Simulation summary

When SiC (F4̄3m) (under a constant hydrostatic tension of 2 GPa, in tension along [100], other stresses relaxed, stress and strain counted from the hydrostatic state) is calculated with DFT (r2SCAN), the d(Si–C) of the most stretched bond at tensile strain ε = 27.5% is 2.062 Å, the d(Si–C) of the most stretched bond at tensile strain ε = 30% is 2.084 Å, the d(Si–C) of the most stretched bond at tensile strain ε = 32.5% is 2.106 Å, the d(Si–C) of the most stretched bond at tensile strain ε = 35% is 2.126 Å, the d(Si–C) of the most stretched bond at tensile strain ε = 37.5% is 2.147 Å and the d(Si–C) of the most stretched bond at tensile strain ε = 40% is 2.166 Å.
When Os_Co in CoSi₂ (Fm3̄m) (rich limits set by the pure elements or spontaneous vacancies, ignoring other compounds) is calculated with optB86b-vdW on r2SCAN geometries (remark: not checked against measurements), the defect formation energy of dissolved Os, Co-rich chemical potentials, bulk Os reference is 1.43 eV and the defect formation energy of dissolved Os, Si-rich chemical potentials, bulk Os reference is 0.09 eV.
We ran hybrid DFT (HSE06) on interstitial H near the interface of amorphous Al2O3 on amorphous InGaZnO4 (5.2 Å into the amorphous Al2O3 from interface 2, bonded to 1 O at charge +1, bonded to 1 Al at charge -1, Fermi level at the VBM of amorphous InGaZnO4, against H2 molecules) (remark: one site in one model; its depth differs with its charge; not checked against measurements) and found that its formation energy (q = -1) is 4.43 eV.
We ran rev-vdW-DF2 on the band of the symmetric N-C stretch of CH3 bonded to N (the lower in wavenumber of 2 such; one mode per cell) at the reacting site after the step N-H* + Hf(NMe2)4 → N-Hf(NMe2)3* + HNMe2 on amorphous Si3N4 with 4.3 NH2 and 4.3 NH per nm² (1.2 nm² cell) (remark: such values missed their lab check in r2SCAN+rVV10; one small patch, and a learned potential made the glass; the product may have lower forms) and found that its harmonic wavenumber is 870 cm⁻¹.
We ran r2SCAN molecular dynamics on one impact of a neutral 25 eV Ne atom on bare W(110) (incident along the normal, aimed at a point 0.1 Å from the highest W atom, on a line that passes 0.10 Å from W at the top and 1.48 Å from W 2.1 Å below the top, slab at 0 K, depths below the host's highest atom, negative above it) (remark: one trajectory, not a mean) and found that its E_kin of the projectile at 27.3 fs is 16.76 eV, its E_kin of the projectile at 32.4 fs is 17.28 eV and its E_kin of the projectile at 37.4 fs is 17.35 eV.
We ran hybrid DFT (HSE06) on an In_Hf-Ti_Hf pair in monoclinic HfO₂ (in its lowest form at each charge) (remark: the pair may not be bound; the supercell may bias an open shell's anisotropy; not checked against measurements) and found that its ΔEf (q = -3, EF = E_VBM) at a hydrostatic volume change ΔV/V0 = -1.5% is 184 meV, its ΔEf (q = -3, EF = E_VBM) at a hydrostatic volume change ΔV/V0 = +1.5% is -142 meV, its change in defect formation energy at -2% biaxial strain in the (001) plane for charge state -3, with the Fermi level at the VBM is 438 meV, its change in defect formation energy at +2% biaxial strain in the (001) plane for charge state -3, with the Fermi level at the VBM is -382 meV, its strain-induced shift in formation energy for charge state q = -3 with EF at the valence band maximum, uniaxial stress along [100], ε = -1% is 164 meV and its strain-induced shift in formation energy for charge state q = -3 with EF at the valence band maximum, uniaxial stress along [100], ε = +1% is -164 meV.
When the reaction Zr* + F* + iPrOH(g) → Zr(OiPr)* + HF(g) at the added Zr atom (originally bonded to 6 F) on β-ZrF₄(100) carrying one extra ZrF₄ formula unit (1.54 nm² cell) is calculated with RPBE//r2SCAN+rVV10 (remark: not checked against measurements), the ligand uptake energy (negative = exothermic) is 0.85 eV.
We ran rev-vdW-DF2 on an ordered monolayer of the thiol C12H23F3S (R-SH → RS* + H*, R = 12,12,12-trifluorododecyl, H* on a surface anion) on bare wurtzite ZnO(10-10) (2.39 molecules per nm², 2 per cell) (remark: not checked against measurements) and found that its reaction energy per molecule relative to the uncoated surface and gas-phase molecules (negative = favorable) is -2.78 eV and its SAM formation energy per area vs the unfunctionalized surface and gas-phase precursor (favorable when negative) is -6.6 eV/nm².